crystal	symmetry	case	theory	remark	calculated direct band gap [eV]	lab value
PbSnCl4	-	sheet, +4% uniaxial strain along a shortest lattice vector, other dimensions held	HSE06@PBE	-	3.833	-
Mg2Zn2SeTe3	Pmm2	+1.8% shear strain between [001] and [010]	PBE0@PBE	-	2.748	-
NaCl-type CuBr	-	-	HSE	-	3.642	CuBr (zinc blende, F-43m): band gap 3.05 eV (298 K)
CdMgGeSiO6	R3, No. 146	+3% equibiaxial strain in (0001), other strain components zero	PBE0@PBE	-	5.180	-
TlBiS2	R-3m	+1.5% biaxial strain in the (0001) plane, other dimensions held	HSE06@PBE	-	0.950	unstrained TlBiS2 (R-3m): band gap 0.4 eV
PtAsF	-	2D sheet, +1.5% in-plane uniaxial strain perpendicular to the shortest lattice vector	GGA-PBE	-	2.097	-
Ti2LuCsO6	Amm2, No. 38	at p = 1.5 GPa	mBJ	-	3.702	-
Ba2OTe	P3m1, No. 156	at p = 3 GPa	r²SCAN	-	1.339	Ba2OTe (P4/nmm) at ambient pressure: optical gap 3.0 eV (approximate value)
cubic perovskite SnCaO3	Pm-3m, No. 221	-	GW (G0W0@PBE)	-	4.995	-
TiSiO4	Cmmm, No. 65	-1.5% isotropic strain within the (001) plane	B3LYP	-	3.040	-
Zn3CdSe3Te	Cm, No. 8	-	PW91	-	0.382	-
Al4GaScN6	Cm, No. 8	-	PBE0	-	5.661	-
AgNa2I3	P-3m1, No. 164	-0.8% isotropic strain within the (0001) plane	HSE06@PBE	-	3.587	-
Bi2Mg2Ca	P-3m1, No. 164	-	RPBE	-	0.384	-
cubic Pb2MgTeO6	-	-0.5% isotropic strain within the (001) plane	HSE06@PBE	-	3.958	-
CdPbTe2	R-3m, No. 166	-	rSCAN	doubtful: the gap is so narrow that the bands may be crossed or inverted	1.283	-